[r2SCAN] alpha-GaN, B–As complex (B(Ga)–As(N)), charge +4, C1 symmetry, atom: the defect's B, with 2 N and 1 As as neighbours (remark: further local modes may be missing): highest local vibrational mode (LVM) frequency with only this atom allowed to move = 970 cm-1, ν̃_E (intermediate-stiffness axis, all other atoms fixed) = 878 cm-1, Einstein wavenumber along the softest principal axis (all other atoms fixed) = 545 cm-1
[r2SCAN] amorphous In2O3 (a-In2O3), In atom (bonded to 6 O; 3.76 Å from the defect) at interstitial H (charge -1; as H on metal; nearest metals In at 1.9 Å, In at 2.0 Å, In at 2.9 Å, In at 3.3 Å and In at 3.4 Å) (remark: not checked against measurements; a learned potential made the glass; the structure isn't a minimum in HSE06; usually not the lowest form at this charge; without the cell's charged background, about 0.2 eV higher per unit of positive charge; with the core hole its sign may differ): initial-state In 1s core-level shift (CLS) from the mean In binding energy in the defect-free film = -0.06 eV, initial-state ΔBE(In 1s) vs. the same atom without the defect = -0.03 eV
[harmonic transition-state theory on optB88-vdW//rev-vdW-DF2] reaction TiCpCl3* + SiI3* → TiCpCl2* + SiClI3* on Si-terminated C49-TiSi2(021) (axes a < c < b) (remark: the same calculation in rev-vdW-DF2 missed its lab check on barriers; an adsorbed state has a lower form, perhaps behind a barrier; the surface itself rearranges; an adsorbate has partly split; only an estimate, as no saddle converged; further bonds break past the saddle): base-10 logarithm of the per-site forward rate constant in s⁻¹ at 200 °C and unit coverages = 6.2, base-10 logarithm of the per-site forward rate constant in s⁻¹ at 300 °C and unit coverages = 7.2, base-10 logarithm of the per-site forward rate constant in s⁻¹ at 400 °C and unit coverages = 7.9
[BEEF-vdW on rev-vdW-DF2 geometries] clean Au(111), ordered monolayer of the phosphonic acid C11H23O3P (R-PO(OH)2 → RPO3H* + ½ H2, R = undec-10-enyl), 3.92 molecules per square nanometre, with 2 in the computational cell (remark: this kind of calculation missed its lab check; such changes were mostly too negative; without the herringbone reconstruction): change in work function after coating (Δφ) = -0.37 eV
[HSE06] YAG (Y3Al5O12) [Ia-3d], Sr on Y's site (remark: a charge may not be stable; a further charge may be stable; not checked against measurements): most positive stable charge state = 1 e
[HSE06] V_O near the a-La2O3/a-HfO2 interface, within a-La2O3, 5.7 Å beyond interface 1, first shell of 4 La (remark: one site in one model; the glass itself may hold the carrier; includes a wider rearrangement of the stack; not converged with the cell's size; this method missed its lab check; includes rebonding): energy of the vertical -2 → -1 charge transition level measured from the valence band edge of amorphous La2O3 = 3.95 eV, relaxation energy after the vertical transition from charge -2 to -1 = 0.43 eV, mass-weighted structural difference between the equilibrium geometries in charge states -1 and -2 = 9.3 amu^½ Å
[r²SCAN+rVV10//rev-vdW-DF2] an adlayer of atomic N on Al/Ru-terminated RuAl(110), 1.01 nm² cell (remark: not checked against measurements; the surface itself rearranges; may be far too high, as forms that rebuild the surface were set aside; the slab's lower magnetic state isn't used): adsorbate formation energy averaged over the layer, 14.8 nm⁻², with the chemical potential set by N2(g) = -0.17 eV, adsorbate formation energy averaged over the layer, 15.8 nm⁻², with the chemical potential set by N2(g) = 0.73 eV
[r²SCAN+rVV10//rev-vdW-DF2] surface step CH3C(C)NCCH2* → CH3CC* + CH2CN* on aluminum/copper-terminated η2-CuAl(001), cell axes b < c < a (remark: the same calculation in rev-vdW-DF2 missed its lab check): activation energy (E_a) relative to the adsorbed reactant state = 1.47 eV
[HSE06] ferroelectric orthorhombic HfO2, Sc–Al complex (Sc(Hf)–Al(Hf)), charge -1, spin 1/2, about C1 symmetry, nucleus: Al with 6 O at 1.91 to 2.03 Å, part of the defect, 1.91 Å from the atom with the most spin (remark: this charge is never the stable one; the electron may be partly the host's own; the isotropic part lacks core polarization): smallest-magnitude principal value of the ²⁷Al hyperfine tensor = -27.8 MHz, aluminum-27 A-tensor principal value ranked second by magnitude = -30.9 MHz, largest-magnitude principal value of the ²⁷Al hyperfine tensor = -31.2 MHz
[r2SCAN] amorphous indium gallium oxide with an atomic In:Ga ratio of 3:1, In atom (bonded to 5 O at 2.07 to 2.21 Å), sample 5, generated by quenching, no defect introduced (remark: such values missed their lab check, which had only other elements; a learned potential made the glass; the sign means little, as η is near 1): nuclear quadrupole interaction constant C_Q(¹¹⁵In) = -232 MHz, asymmetry parameter of the nuclear quadrupole interaction = 0.97
[HISS] tetragonal SrTiO3, substitutional Os impurity at the Ti site (Os(Ti)), total magnetization (μB): 3 for q = +1, 2 for q = 0 (remark: depends on the cell's size; may include a distortion of the host itself; such values missed their lab check): classical (Franck-Condon) emission energy for radiative electron capture at charge +1 = 0.08 eV, E_opt (vertical), electron photoionization to the conduction band from charge 0 = 2.00 eV, vertical photoluminescence energy for hole capture at charge 0 = 2.05 eV, vertical absorption energy for exciting a valence band electron to the defect at charge +1 = 3.98 eV
[a mean-field microkinetic model on r²SCAN+rVV10//rev-vdW-DF2 (worse than guessing on published processes)] Cu thermal ALD process [CuI]3/O2/NH3 on Cu(111), doses: 10 Pa for 2 s then 100 Pa for 10 s then 100 Pa for 10 s, with 5 s purges (remark: this model missed its lab check; growth may be false or begin too cold, as the functionals may put it too far downhill; saturation is unsure, as dense layers rebuild the surface; self-limited growth): net per-cycle Cu growth at 400 °C = 5.6 atoms/nm²
[rev-vdW-DF2] TiF4 adsorbed on Al-terminated Al3Ti(110) precovered with 17.1 Al per nm², 1.4 nm² cell: q_Bader(ads) = -0.99 e, work function change upon adsorption, ΔΦ = 0.14 eV, harmonic ν_max of the adsorbate = 738 cm-1
[rev-vdW-DF2] N(CH3)2-precovered (3.9 nm⁻²), Si-terminated NbSi2(10-12) with adsorbed SiHI2, 1.53 nm² surface supercell (remark: this method missed its lab check on clean surfaces; the surface itself rearranges; a bond is so stretched that an adsorbate may be little more than its pieces; the layer rearranges into a higher form than its reference, and a lower one may exist; an adsorbed state may be short-lived): formation energy referenced to gas-phase HI, SiH4 and H2 = -1.96 eV, shift in adsorption energy vs. the clean surface (positive if weaker) = 0.68 eV
[transition-state theory on r²SCAN+rVV10] Mn_1 on monolayer WS2 (remark: this method missed its lab check on barriers; functionals disagree on its spin; only a scale, as the barrier is under 3 kT): per-path rate constant for hopping in the lowest-barrier direction at 400 °C = 2.7e+11 s⁻¹
[HSE06 on r²SCAN+rVV10 geometries] w-Al0.67Sc0.33N:(Hf,C) with Hf substituting 4.17% of cations and C substituting 4.17% of anions, zero stress, one Al30Sc16Hf2C2N46 special quasirandom structure (SQS) (remark: this method missed its lab check): calculated band-gap energy (counting any defect levels) = 3.34 eV
[ωB97M-V/C-PCM//B3LYP-D4] the aqueous oxidation of the Al-As bond of AlCl2(H2O)-AsH2 (a cluster model of AlAs) by Br2, 3 further explicit waters, etchant at 1 mol/L, multistep oxidation (remark: this method missed its lab check; the change with temperature is unreliable; rough, as its top isn't a saddle; the metal has fewer neighbors than in many solids, so may react far more easily than its film; the metal may hold too few waters; ωB97M-V's barriers on metals are below measured ones): log10 of the per-bond transition state theory rate in s⁻¹ at 80 °C in 1 M etchant = 10.5
[r2SCAN] amorphous indium gallium zinc oxide with an atomic ratio of In:Ga:Zn = 1:3:6, Zn atom (bonded to 3 O; to 4 O without the defect; 2.38 Å from the defect) at interstitial H (charge -1; as a hydroxyl; nearest metals Zn at 2.2 Å, Zn at 2.4 Å, Ga at 2.4 Å, Zn at 2.7 Å and Zn at 2.8 Å) (remark: such values missed their lab check; a learned potential made the glass; metals trap two of the electrons, and in HSE06 such forms are almost never as stable as charge +1; includes a lasting rearrangement of the glass): ⁶⁷Zn NMR quadrupolar coupling parameter C_Q = 19.9 MHz, asymmetry parameter of the nuclear quadrupole interaction = 0.73
[r2SCAN] As on Ga's site near the interface of Al2O3 on As-terminated GaAs(001), 8.1 Å into the GaAs from interface 2, the lower As-terminated (001) face of GaAs against Al2O3, at a site bonded to 4 As, Fermi level at the VBM of GaAs, against grey As and α-Ga (remark: one site in one model; not checked against measurements): E_f (q = +2) = 1.90 eV, E_f (q = +1) = 1.97 eV, E_f (q = 0) = 2.41 eV
[HSE06 on r²SCAN geometries] amorphous indium gallium zinc oxide with an atomic ratio of In:Ga:Zn = 1:4:1, Zn atom (bonded to 4 O; 3.94 Å from the defect) at an O vacancy (charge +2; the missing O was bonded to 2 Ga and 1 Zn; nearest metals Zn at 2.0 Å, Ga at 2.4 Å, Ga at 3.0 Å, Zn at 3.5 Å and In at 3.6 Å) (remark: such values missed their lab check; a learned potential made the glass): ⁶⁷Zn NMR quadrupolar coupling parameter C_Q = -20.1 MHz
[G0W0@ωB97X-D3(BJ)//ωB97X-D3(BJ)] gaseous VO(OH), name: hydroxooxovanadium (remark: not checked against measurements): electron binding energy of occupied level 1, numbered downward from the highest with degenerate levels taken together = 8.6 eV, electron binding energy of occupied level 2, numbered downward from the highest with degenerate levels taken together = 11.3 eV, electron binding energy of occupied level 3, numbered downward from the highest with degenerate levels taken together = 11.5 eV, electron binding energy of occupied level 4, numbered downward from the highest with degenerate levels taken together = 12.1 eV, electron binding energy of occupied level 5, numbered downward from the highest with degenerate levels taken together = 16.7 eV, electron binding energy of occupied level 6, numbered downward from the highest with degenerate levels taken together = 27.0 eV
[ωB97M-V//ωB97X-D3(BJ)] gaseous MoCpMe(CO)3, name: tricarbonyl(cyclopentadienyl)(methyl)molybdenum: Mo 4d character of the added electron's orbital after structural rearrangement of the anion = 64 %, C 2p character of the added electron's orbital after structural rearrangement of the anion = 20 %, O 2p character of the added electron's orbital after structural rearrangement of the anion = 10 %
[r²SCAN+rVV10//rev-vdW-DF2] NiCp(NO) adsorbed on Ni-terminated δ-Ni2Si(100) (axes b < a < c) precovered with 7.6 H per nm², 1.05 nm² surface supercell (remark: the same calculation in rev-vdW-DF2 missed its lab check on clean surfaces; the layer rearranges into a higher form than its reference, and a lower one may exist; an adsorbate's ring lies on the surface, and has nearly left its metal): shift in adsorption energy vs. the clean surface (positive if weaker) = 0.58 eV
[r2SCAN] amorphous indium gallium oxide with an atomic In:Ga ratio of 1:5, Ga atom (bonded to 4 O; 3.49 Å from the defect) at an O vacancy holding one H (charge +1; as H on metal; the missing O was bonded to 3 Ga; nearest metals Ga at 2.0 Å, Ga at 2.1 Å, Ga at 2.2 Å, In at 3.5 Å and In at 3.7 Å) (remark: not checked against measurements; a learned potential made the glass; without the cell's charged background, about 0.2 eV higher per unit of positive charge; with the core hole its sign may differ): initial-state Ga 1s core-level shift (CLS) from the mean Ga binding energy in the defect-free film = 0.80 eV, initial-state ΔBE(Ga 1s) vs. the same atom without the defect = -0.06 eV